First-principles data

r2SCAN+rVV10//rev-vdW-DF2 run on reaction 2 RuAl(s) + Al(CH3CH(CH2)CH3)3(g) → Ru2Al3(s) + 21/4 C(s) + 27/4 CH4(g) (remark: this method missed its lab check, putting depositions too far uphill) finished: reaction energy from total electronic energies = -3.66 eV, ΔG at 200 °C with each gas at 1 bar = -7.48 eV, ΔG at 300 °C with each gas at 1 bar = -8.19 eV, ΔG at 400 °C with each gas at 1 bar = -8.87 eV
r2SCAN+rVV10//rev-vdW-DF2 run on reaction Ni(tmeda)Cl2(g) + 5/2 SiH3CH3(g) → NiSi2(s) + tmeda(g) + 1/2 SiCl4(g) + 5/2 H2(g) + 5/2 CH4(g), tmeda: tetramethylethylenediamine (remark: this method missed its lab check, putting depositions too far uphill) finished: reaction energy from total electronic energies = -2.33 eV, ΔG at 200 °C with each gas at 1 bar = -3.99 eV, ΔG at 300 °C with each gas at 1 bar = -4.31 eV, ΔG at 400 °C with each gas at 1 bar = -4.64 eV
r2SCAN+rVV10//rev-vdW-DF2 run on the reaction Rh(EtCp)(chd)(g) + 9/4 (CH3)3CNH2(g) → Rh(s) + 79/8 C2H4(g) + 9/4 HCN(g), chd: 1,3-cyclohexadiene (remark: this method missed its lab check, putting depositions too far uphill) finished: reaction energy from total electronic energies = 11.91 eV, ΔG at 200 °C with each gas at 1 bar = 3.86 eV, ΔG at 300 °C with each gas at 1 bar = 2.38 eV, ΔG at 400 °C with each gas at 1 bar = 0.91 eV
rev-vdW-DF2 run on the reaction CH3CH(CH3)OH(g) → 1/2 C(s) + 1/2 CO2(g) + 2 CH4(g) (remark: not checked against measurements) finished: reaction energy from total electronic energies = -0.65 eV, ΔG at 200 °C with each gas at 1 bar = -1.70 eV, ΔG at 300 °C with each gas at 1 bar = -1.89 eV, ΔG at 400 °C with each gas at 1 bar = -2.07 eV
RPBE//rev-vdW-DF2 run on reaction Ir(Me-amd)(CO)2(g) + SiH3CH3(g) → IrSi(s) + 3/2 CH3CHNCH3(g) + 1/2 CH2NH(g) + 2 CO(g) + 3/2 H2(g), Me-amd: N,N'-dimethylacetamidinate (remark: this method missed its lab check, putting depositions too far uphill) finished: reaction energy from total electronic energies = 1.03 eV, ΔG at 200 °C with each gas at 1 bar = -1.39 eV, ΔG at 300 °C with each gas at 1 bar = -1.84 eV, ΔG at 400 °C with each gas at 1 bar = -2.28 eV
r2SCAN+rVV10//rev-vdW-DF2 run on reaction Ru(tmm)(CO)3(g) + 11 O3(g) → Ru(s) + 4 CO2(g) + 3 CO(g) + 11 O2(g) + 3 H2O(g), tmm: trimethylenemethane (remark: this method missed its lab check, putting depositions too far uphill) finished: reaction energy from total electronic energies = -40.21 eV, ΔG at 200 °C with each gas at 1 bar = -46.37 eV, ΔG at 300 °C with each gas at 1 bar = -47.66 eV, ΔG at 400 °C with each gas at 1 bar = -48.93 eV
RPBE//rev-vdW-DF2 run on reaction TaCp(CO)4(g) + 3/2 [AlI3]2(g) + 5 H2(g) → Al3Ta(s) + CpH(g) + 4 CO(g) + 9 HI(g) (remark: this method missed its lab check, putting depositions too far uphill) finished: reaction energy from total electronic energies = 11.11 eV, ΔG at 200 °C with each gas at 1 bar = 6.04 eV, ΔG at 300 °C with each gas at 1 bar = 5.09 eV, ΔG at 400 °C with each gas at 1 bar = 4.15 eV
RPBE//rev-vdW-DF2 run on reaction MoCp(CO)2(NO)(g) + 3 H2O(g) → Mo(s) + HCN(g) + 6 CO(g) + 5 H2(g) (remark: this method missed its lab check, putting depositions too far uphill) finished: reaction energy from total electronic energies = 7.02 eV, ΔG at 200 °C with each gas at 1 bar = 0.39 eV, ΔG at 300 °C with each gas at 1 bar = -0.72 eV, ΔG at 400 °C with each gas at 1 bar = -1.83 eV
optB88-vdW//rev-vdW-DF2 run on reaction 3 Rh(C2H4)2Cp(g) + 2 Si2H6(g) → Rh3Si4(s) + 3 CpH(g) + 6 C2H4(g) + 9/2 H2(g) (remark: this method missed its lab check, putting depositions too far uphill) finished: reaction energy from total electronic energies = -4.55 eV, ΔG at 200 °C with each gas at 1 bar = -10.19 eV, ΔG at 300 °C with each gas at 1 bar = -11.30 eV, ΔG at 400 °C with each gas at 1 bar = -12.38 eV
RPBE//rev-vdW-DF2 run on reaction Sc(acac)3(g) + 3 [Al(CH3)2Cl]2(g) → Al3Sc(s) + 3 Al(acac)Cl2(g) + 4 CH3CCH(g) + 10 H2(g), acac: acetylacetonate (remark: this method missed its lab check, putting depositions too far uphill) finished: reaction energy from total electronic energies = 13.09 eV, ΔG at 200 °C with each gas at 1 bar = 3.88 eV, ΔG at 300 °C with each gas at 1 bar = 2.35 eV, ΔG at 400 °C with each gas at 1 bar = 0.81 eV
optB88-vdW//rev-vdW-DF2 run on the reaction Co(Me-amd)2(g) + 3/2 Al(CH3)2Cl(g) → CoAl(s) + 1/2 AlCl3(g) + 2 CH3CN(g) + 5/2 C2H2(g) + 2 HCN(g) + 7 H2(g), Me-amd: N,N'-dimethylacetamidinate (remark: this method missed its lab check, putting depositions too far uphill) finished: reaction energy from total electronic energies = 10.74 eV, ΔG at 200 °C with each gas at 1 bar = 1.95 eV, ΔG at 300 °C with each gas at 1 bar = 0.49 eV, ΔG at 400 °C with each gas at 1 bar = -0.98 eV
optB88-vdW//rev-vdW-DF2 run on PtF₆(g) + 5/4 Si₂H₆(g) → PtSi(s) + 3/2 SiF₄(g) + 15/4 H₂(g) (remark: this method missed its lab check, putting depositions too far uphill) finished: reaction energy from total electronic energies = -17.82 eV, ΔG at 200 °C with each gas at 1 bar = -19.29 eV, ΔG at 300 °C with each gas at 1 bar = -19.57 eV, ΔG at 400 °C with each gas at 1 bar = -19.86 eV
optB88-vdW//rev-vdW-DF2 run on reaction 15/2 Mo3Si(s) + Mo(N(CH3)2)4(g) → 3/2 Mo5Si3(s) + Si3N4(s) + 8 Mo2C(s) + 12 H2(g) (remark: this method missed its lab check, putting depositions too far uphill) finished: reaction energy from total electronic energies = -6.26 eV, ΔG at 200 °C with each gas at 1 bar = -14.66 eV, ΔG at 300 °C with each gas at 1 bar = -15.85 eV, ΔG at 400 °C with each gas at 1 bar = -17.08 eV
optB88-vdW//rev-vdW-DF2 run on SiH₄(g) → Si(s) + 2 H₂(g) (remark: not checked against measurements) finished: reaction energy from total electronic energies = -0.20 eV, ΔG at 200 °C with each gas at 1 bar = -0.70 eV, ΔG at 300 °C with each gas at 1 bar = -0.80 eV, ΔG at 400 °C with each gas at 1 bar = -0.90 eV
rev-vdW-DF2 run on the reaction 13/2 Mo(s) + CH3CH(CH3)OH(g) → 3 Mo2C(s) + 1/2 MoO2(s) + 4 H2(g) (remark: not checked against measurements) finished: reaction energy from total electronic energies = -1.43 eV, ΔG at 200 °C with each gas at 1 bar = -3.79 eV, ΔG at 300 °C with each gas at 1 bar = -4.09 eV, ΔG at 400 °C with each gas at 1 bar = -4.41 eV
r2SCAN+rVV10//rev-vdW-DF2 run on reaction Ti(N(CH3)2)3Cp(g) + 2 SiCl4(g) + 5 H2(g) → TiSi2(s) + 3 CH3NCH2(g) + 5/2 C2H4(g) + 8 HCl(g) (remark: this method missed its lab check, putting depositions too far uphill) finished: reaction energy from total electronic energies = 10.96 eV, ΔG at 200 °C with each gas at 1 bar = 6.26 eV, ΔG at 300 °C with each gas at 1 bar = 5.32 eV, ΔG at 400 °C with each gas at 1 bar = 4.39 eV
RPBE//rev-vdW-DF2 run on reaction IrCp(CO)2(g) + 12 H2O(g) → Ir(s) + 7 CO2(g) + 29/2 H2(g) (remark: this method missed its lab check, putting depositions too far uphill) finished: reaction energy from total electronic energies = 3.43 eV, ΔG at 200 °C with each gas at 1 bar = -3.12 eV, ΔG at 300 °C with each gas at 1 bar = -3.97 eV, ΔG at 400 °C with each gas at 1 bar = -4.85 eV
optB88-vdW//rev-vdW-DF2 run on reaction 2 NiCp2(g) + 3/2 SiH3Cl(g) → Ni2Si(s) + 4 CpH(g) + 1/2 SiHCl3(g) (remark: this method missed its lab check, putting depositions too far uphill) finished: reaction energy from total electronic energies = -3.50 eV, ΔG at 200 °C with each gas at 1 bar = -3.94 eV, ΔG at 300 °C with each gas at 1 bar = -4.08 eV, ΔG at 400 °C with each gas at 1 bar = -4.20 eV
optB88-vdW//rev-vdW-DF2 run on reaction TiCpCl3(g) + 9/2 [AlH(CH3)2]2(g) → TiAl(s) + AlCp(g) + 6 Al(CH3)3(g) + AlCl3(g) + 9/2 H2(g) (remark: this method missed its lab check, putting depositions too far uphill) finished: reaction energy from total electronic energies = 5.08 eV, ΔG at 200 °C with each gas at 1 bar = -0.09 eV, ΔG at 300 °C with each gas at 1 bar = -1.07 eV, ΔG at 400 °C with each gas at 1 bar = -2.04 eV
rev-vdW-DF2 run on the reaction 3 IrCl(CO)3(g) + 13/2 SiH3N(CH3)2(g) → Ir3Si5(s) + 13/2 CH3NCH2(g) + 3/2 SiCl2(g) + 9 CO(g) + 13 H2(g) (remark: this method missed its lab check, putting depositions too far uphill) finished: reaction energy from total electronic energies = 9.35 eV, ΔG at 200 °C with each gas at 1 bar = -5.01 eV, ΔG at 300 °C with each gas at 1 bar = -7.58 eV, ΔG at 400 °C with each gas at 1 bar = -10.15 eV
optB88-vdW//rev-vdW-DF2 run on reaction 3/2 Rh(s) + O3(g) → 3/2 RhO2(s) (remark: not checked against measurements) finished: reaction energy from total electronic energies = -5.94 eV, ΔG at 200 °C with each gas at 1 bar = -4.82 eV, ΔG at 300 °C with each gas at 1 bar = -4.60 eV, ΔG at 400 °C with each gas at 1 bar = -4.38 eV
r2SCAN+rVV10//rev-vdW-DF2 run on the reaction Mo((CH3)3CN)2(N(CH3)2)2(g) + 2 SiH2I2(g) → MoSi2(s) + (CH3)3CNH2(g) + CH3C(CH2)CH3(g) + 2 CH3NCH2(g) + 1/2 H2(g) + 1/2 N2(g) + 4 HI(g) (remark: this method missed its lab check, putting depositions too far uphill) finished: reaction energy from total electronic energies = 3.58 eV, ΔG at 200 °C with each gas at 1 bar = -0.88 eV, ΔG at 300 °C with each gas at 1 bar = -1.70 eV, ΔG at 400 °C with each gas at 1 bar = -2.52 eV
RPBE//rev-vdW-DF2 run on reaction Cu(hfac)2(g) + 3 Al(CH3)3(g) → CuAl(s) + 2 Al(hfac)(CH3)2(g) + 5 CH3(g), hfac: hexafluoroacetylacetonate (remark: this method missed its lab check, putting depositions too far uphill) finished: reaction energy from total electronic energies = 3.56 eV, ΔG at 200 °C with each gas at 1 bar = 1.40 eV, ΔG at 300 °C with each gas at 1 bar = 1.03 eV, ΔG at 400 °C with each gas at 1 bar = 0.65 eV
RPBE//rev-vdW-DF2 run on reaction 2 Co(iPr-dad)2(g) + 9 AlH3(N(CH3)3)(g) → Co2Al9(s) + 9 N(CH3)3(g) + 12 C2H4(g) + 8 HCN(g) + 35/2 H2(g), iPr-dad: 1,4-diisopropyl-1,4-diazabutadiene (remark: this method missed its lab check, putting depositions too far uphill) finished: reaction energy from total electronic energies = 10.20 eV, ΔG at 200 °C with each gas at 1 bar = -17.00 eV, ΔG at 300 °C with each gas at 1 bar = -22.02 eV, ΔG at 400 °C with each gas at 1 bar = -27.04 eV
r2SCAN+rVV10//rev-vdW-DF2 run on the reaction Co(acac)3(g) + Si2Cl6(g) + 15/2 H2(g) → CoSi2(s) + 2 CH2CO(g) + 5 C2H4(g) + CO(g) + 6 HCl(g) + 3 H2O(g), acac: acetylacetonate (remark: this method missed its lab check, putting depositions too far uphill) finished: reaction energy from total electronic energies = 10.34 eV, ΔG at 200 °C with each gas at 1 bar = 3.90 eV, ΔG at 300 °C with each gas at 1 bar = 2.56 eV, ΔG at 400 °C with each gas at 1 bar = 1.24 eV
rev-vdW-DF2 run on the reaction Nb(CH3)3Cl2(g) + 3 SiH3CH3(g) → NbSi2(s) + SiCl2(g) + 3/2 H2(g) + 6 CH4(g) (remark: this method missed its lab check, putting depositions too far uphill) finished: reaction energy from total electronic energies = -4.23 eV, ΔG at 200 °C with each gas at 1 bar = -6.14 eV, ΔG at 300 °C with each gas at 1 bar = -6.58 eV, ΔG at 400 °C with each gas at 1 bar = -7.01 eV
rev-vdW-DF2 run on reaction 13/4 [AlCl3]2(g) + TiI4(g) + 13/2 H2(g) → Al3Ti(s) + 13/4 AlCl2I(g) + 1/4 AlI3(g) + 13 HCl(g) (remark: this method missed its lab check, putting depositions too far uphill) finished: reaction energy from total electronic energies = 16.40 eV, ΔG at 200 °C with each gas at 1 bar = 11.96 eV, ΔG at 300 °C with each gas at 1 bar = 11.07 eV, ΔG at 400 °C with each gas at 1 bar = 10.19 eV
RPBE//rev-vdW-DF2 run on the reaction TaCp(CO)4(g) + Si2H6(g) → TaSi2(s) + 5/2 C2H4(g) + 4 CO(g) + 1/2 H2(g) (remark: this method missed its lab check, putting depositions too far uphill) finished: reaction energy from total electronic energies = 1.46 eV, ΔG at 200 °C with each gas at 1 bar = -1.89 eV, ΔG at 300 °C with each gas at 1 bar = -2.59 eV, ΔG at 400 °C with each gas at 1 bar = -3.28 eV